Simulation summary

formula  symmetry  theory  atomic volume [Å^3/atom]
C₆H₁₄N₄O₄Te₂  P1̄  vdW-DF3-opt1  11.2
ordered Zr₀.₅Ti₀.₅Co  Fm3̄m  r²SCAN  15.0